Task: estimate the PET-OMat-S (machine-learned potential) result for the monoclinic ScInAl₂N₄ (010) surface (space group C2/m, No. 12) (4.6 Å slab).
Answer: surface energy 2.26 J/m²

Q: What does SCAN+rVV10 give for Ti4C3As (space group C2/m)?
A: The volume is 11.6 Å³ per atom.

Q: What does r2SCAN give for tetragonal Ni₄Cu₃ (space group I4/mmm, No. 139)?
A: The net moment is 0.34 μB per atom.

Q: What does PBEsol give for a substitutional lead impurity at the aluminum site in rhombohedral SrNiAl₂ (space group R3̄m, No. 166) (on 1 of 16 sublattice sites)?
A: The substitution energy is 0.29 eV.

Task: estimate the HSE06 result for the tetragonal Ir₄Al (110) surface (space group I4/m, No. 87) (8.5 Å slab) (remark: doubtful: it includes the strain energy of another functional's geometry).
Answer: surface energy 3.14 J/m²

Task: estimate the rSCAN result for the orthorhombic SnPtO₄ (100) surface (space group Cmmm, No. 65) (16.3 Å slab).
Answer: computed band gap 0.00 eV

Task: estimate the PET-OMat-S (machine-learned potential) result for rhombohedral Al₃Ga₃PAs₅ (space group R3, No. 146).
Answer: bulk modulus 64 GPa

Task: estimate the HSE06 result for a neutral hydrogen interstitial in orthorhombic Mg₂Cd₂S₃Se (space group Cmmm, No. 65) (32-atom simulation cell).
Answer: computed widest gap near the Fermi level 0.841 eV and computed gap between filled and empty levels 0.000 eV